Calculated properties

compound	symmetry	system	functional	remark	result
BaGeIrO6(11-20) surface	#149	thickness t = 7.7 Å	r2SCAN meta-GGA	not the ground state	average nearest-neighbor distance 1.900 angstrom; slab thickness between the outermost nuclei 7.753 angstrom; minimum distance between any two atoms 1.706 angstrom
RuSiY(100) surface	#129	thickness t = 10.4 Å	r2SCAN meta-GGA	-	average nearest-neighbor distance 2.555 angstrom; slab thickness between the outermost nuclei 8.529 angstrom; minimum distance between any two atoms 2.391 angstrom
Co3W	-	thin (100)-oriented layer, ~8 Å slab cut parallel to {0001} of the hexagonal parent structure, with Ir occupying the outermost Co sites	DFT (PBEsol)	-	average nearest-neighbor distance 2.492 angstrom; distance between the outermost atomic planes 6.479 angstrom; shortest interatomic distance between a substituted site and the remainder of the film 2.537 angstrom
BiRhSr(010) surface	#11	thickness t = 4.5 Å	r2SCAN meta-GGA	-	average nearest-neighbor distance 2.671 angstrom; slab thickness between the outermost nuclei 2.785 angstrom; minimum distance between any two atoms 2.598 angstrom
Al3Ni2Pd(101) surface	#123	thickness t = 5.5 Å	r2SCAN meta-GGA	-	average nearest-neighbor distance 2.423 angstrom; slab thickness between the outermost nuclei 4.615 angstrom; minimum distance between any two atoms 2.364 angstrom
Cs5CuSb2(10-10) surface	#166	thickness t = 9.2 Å	r2SCAN meta-GGA	-	average nearest-neighbor distance 3.275 angstrom; slab thickness between the outermost nuclei 11.63 angstrom; minimum distance between any two atoms 2.495 angstrom
YSc2Ir3	P4/mmm	(110) surface, 6.8 Å film	r2SCAN meta-GGA	-	average nearest-neighbor distance 2.764 angstrom; slab thickness between the outermost nuclei 5.121 angstrom; minimum distance between any two atoms 2.677 angstrom
Hf4NiSi	P4/mcc	(101) surface, 8.0 Å film	r2SCAN meta-GGA	-	average nearest-neighbor distance 2.631 angstrom; slab thickness between the outermost nuclei 6.606 angstrom; minimum distance between any two atoms 2.488 angstrom